SrTiO3 crystallized in a perovskite lattice, (001) film clamped to the lattice of SrMoO3, space group Ima2, pseudocubic axes a ≤ b, single domain at 0 K and fixed strain by DFT (PBEsol) (remark: the same calculation in r2SCAN+rVV10 missed its lab check; the cell is polar, so this may be a frozen ferroelectric's response; omits the quantum motion that keeps real SrTiO3 non-polar) => large-signal εr (E ⊥ film plane, ±1 MV/cm) 124, P(1 MV/cm) − P(0) along the film normal 10.91 μC/cm², dielectric energy storage density under a field of 1 MV/cm perpendicular to the film 5.05 J/cm³
rutile TiO2 with 4 interstitial H and 1 Ti vacancy in 16 formula units, lowest arrangement found, stress-free, space group C2/m, the ideal rutile cell's axes a ≤ b, single domain at 0 K and fixed strain by r²SCAN+rVV10 with PBEsol's Born charges and ε∞ (remark: this method missed its lab check; functionals disagree on whether it's polar; undoped rutile TiO2 comes out much too soft) => dielectric constant along c between fields of ±1 MV/cm 216, induced dipole moment per unit volume along c in a 1 MV/cm field 19.02 μC/cm², energy-storage density W at E = 1 MV/cm (E ∥ c) 7.88 J/cm³
rutile polymorph of TiO2, (110) film clamped to the lattice of WO2, space group Imma, the ideal rutile cell's axes a ≤ b, single domain at 0 K and fixed strain by DFT (PBEsol) (remark: the same calculation in r2SCAN+rVV10 missed its lab check; undoped rutile TiO2 comes out much too soft) => large-signal εr (E ⊥ film plane, ±1 MV/cm) 74.2, P(1 MV/cm) − P(0) along the film normal 6.48 μC/cm², dielectric energy storage density under a field of 1 MV/cm perpendicular to the film 3.18 J/cm³
perovskite SrZrO3 with 6 Sr replaced by Ca in a supercell of 8 formula units, one SQS supercell relaxed to zero stress, P21/m symmetry, apc ≤ bpc ≤ cpc, monodomain, fixed-strain response at T = 0 K by r²SCAN+rVV10 with PBEsol's Born charges and ε∞ (remark: not checked against measurements) => dielectric constant along a between fields of ±1 MV/cm 44.4, a-axis polarisation induced by a field of 1 MV/cm 3.84 μC/cm², energy stored per unit volume at 1 MV/cm in the a direction 1.90 J/cm³
SrTiO3–BaTiO3 perovskite superlattice with (001) orientation, 1 and 3 cation planes in turn, stress-free, space group Cm, pseudocubic axes a ≤ b, single domain at 0 K and fixed strain by DFT (PBEsol) (remark: the same calculation in r2SCAN+rVV10 missed its lab check; seems to include a switch that may be irreversible; the cell is polar, so this may be a frozen ferroelectric's response; omits the quantum motion that keeps real SrTiO3 non-polar) => εr (E ⊥ layers, between ±1 MV/cm) 285, polarization induced by 1 MV/cm (normal to the layers, in the stiffer sense) 4.94 μC/cm², energy density stored at 1 MV/cm (normal to the layers, in the stiffer sense) 2.32 J/cm³, polarization induced by 1 MV/cm (normal to the layers, in the softer sense) 45.44 μC/cm², energy density stored at 1 MV/cm (normal to the layers, in the softer sense) 3.87 J/cm³
perovskite SrHfO3 with 1 Mg for Hf and 1 O vacancy in 8 formula units, lowest arrangement found, stress-free, space group P1, pseudocubic axes a ≤ b ≤ c, single domain at 0 K and fixed strain by DFT-LDA (remark: not checked against measurements) => dielectric constant along a between fields of ±1 MV/cm 27.0, field-induced polarization along a at 1 MV/cm (stiffer sense) 2.30 μC/cm², dielectric energy density under 1 MV/cm applied in the less polarizable sense along a 1.14 J/cm³, induced polarization along the a axis at 1 MV/cm for the softer field polarity 2.31 μC/cm², volumetric energy density on charging to 1 MV cm⁻¹ in the dielectrically softer sense along a 1.15 J/cm³
(001) MgO/BeO superlattice in the rock-salt structure, 2 and 1 cation planes in turn, stress-free, space group Cmc21, pseudocubic axes a ≤ b, single domain at 0 K and fixed strain by DFT-LDA (remark: not checked against measurements; the rock-salt cell is probably only metastable; functionals give different forms of the rock-salt cell; functionals give different space groups; r2SCAN+rVV10 misses the rise in permittivity seen in real (Be,Mg)O films) => εr (E ⊥ layers, between ±1 MV/cm) 33.2, induced dipole moment per unit volume perpendicular to the layers at 1 MV/cm 2.85 μC/cm², volumetric energy density on charging to 1 MV cm⁻¹ perpendicular to the layer planes 1.41 J/cm³
SrTiO3–BaZrO3 perovskite superlattice with (110) orientation, 2 and 2 cation planes in turn, stress-free, space group P2, pseudocubic axes a ≤ b, single domain at 0 K and fixed strain by DFT-LDA (remark: the same calculation in r2SCAN+rVV10 missed its lab check; the cell is polar, so this may be a frozen ferroelectric's response; omits the quantum motion that keeps real SrTiO3 non-polar) => εr (E ⊥ layers, between ±1 MV/cm) 56.9, induced dipole moment per unit volume perpendicular to the layers at 1 MV/cm 4.95 μC/cm², volumetric energy density on charging to 1 MV cm⁻¹ perpendicular to the layer planes 2.47 J/cm³
rutile-phase TiO2 containing 1 Mg in place of Ti and 1 vacant O site per 8 formula units, lowest-energy configuration found, (110) film epitaxially strained to SnO2, space group P1, ideal rutile axes with a ≤ b, single domain at 0 K and constant strain by r²SCAN+rVV10 with PBEsol's Born charges and ε∞ (remark: this method missed its lab check; for one orientation of the dopants; the cell is polar, so this may be a frozen ferroelectric's response; undoped rutile TiO2 comes out much too soft) => large-signal εr (E ⊥ film plane, ±1 MV/cm) 32.7, through-thickness polarization induced by a 1 MV/cm field (polarity with the weaker response) 2.80 μC/cm², stored energy density U (E = 1 MV/cm, out of plane, stiffer polarity) 1.39 J/cm³
(110) SrO/BaO superlattice in the rock-salt structure, 2 and 1 cation planes in turn, stress-free, space group Immm, pseudocubic axes a ≤ b, single domain at 0 K and fixed strain by DFT-LDA (remark: not checked against measurements) => εr (E ⊥ layers, between ±1 MV/cm) 27.9, induced dipole moment per unit volume perpendicular to the layers at 1 MV/cm 2.38 μC/cm², volumetric energy density on charging to 1 MV cm⁻¹ perpendicular to the layer planes 1.20 J/cm³
anatase TiO2 with 1 In for Ti and 1 interstitial Li in 8 formula units, lowest arrangement found, stress-free, space group Cm, the ideal anatase cell's axes a ≤ b, single domain at 0 K and fixed strain by DFT-LDA (remark: the same calculation in r2SCAN+rVV10 missed its lab check) => dielectric constant along b between fields of ±1 MV/cm 78.5, induced dipole moment per unit volume along b in a 1 MV/cm field 6.86 μC/cm², stored energy density U under an electric field of 1 MV/cm along b 3.18 J/cm³
TiO2 in the anatase structure, single-domain C2/m phase at 0 K, (101) thin film with +1% in-plane biaxial strain, axes as in undistorted anatase, strain held fixed by DFT (PBEsol) (remark: the same calculation in r2SCAN+rVV10 missed its lab check) => large-signal εr (E ⊥ film plane, ±1 MV/cm) 53.2, P(1 MV/cm) − P(0) along the film normal 4.62 μC/cm², dielectric energy storage density under a field of 1 MV/cm perpendicular to the film 2.31 J/cm³